DFT results

formula & case & functional & remark & result \\
\hline
free-standing (111) slab of polar orthorhombic (Pca21) ZrO2 with 5 cation layers & polar axis c, with 1 H2O taken up on each face per 46 Å² cell & one-shot HSE06 on r2SCAN+rVV10 orbitals and geometries & not checked against measurements; it may have no barrier to the lower form; sensitive to the arrangement of H; only metastable; the k-mesh can miss a band edge & ionisation energy (polarization's positive face) 6.44 eV; ionisation energy (polarization's negative face) 7.99 eV; electron affinity (polarization's positive face) 1.90 eV; electron affinity (polarization's negative face) 3.44 eV; calculated band gap (counting any surface states) 4.5 eV \\
free-standing (101) slab of polar orthorhombic (Pca21) Hf0.5Zr0.5O2 with 8 cation layers & polar axis c, Hf and Zr in alternate planes, at -1.5% biaxial strain, with 1 × (OH⁻ added on the positive face and H⁺ added on the negative face) per 36 Å² cell & one-shot HSE06 on r2SCAN+rVV10 orbitals and geometries & this method missed its lab check; sensitive to the arrangement of H; the k-mesh can miss a band edge & ionisation energy (from the bulk band edge, polarization's positive face) 7.05 eV; ionisation energy (from the bulk band edge, polarization's negative face) 7.01 eV \\
free-standing (001) slab of polar orthorhombic (Pca21) HfO2 with 2 cation layers & polar axis c, with 2 H2O taken up on each face per 26 Å² cell, faces named by its polarization as cut & r2SCAN+rVV10 & not checked against measurements; the film left that phase as it relaxed, and what it became depends on the search; sensitive to the arrangement of H; the k-mesh can miss a band edge & ionisation energy (polarization's positive face) 5.04 eV; ionisation energy (polarization's negative face) 5.04 eV; electron affinity (polarization's positive face) 0.67 eV; electron affinity (polarization's negative face) 0.67 eV; calculated band gap (counting any surface states) 4.4 eV \\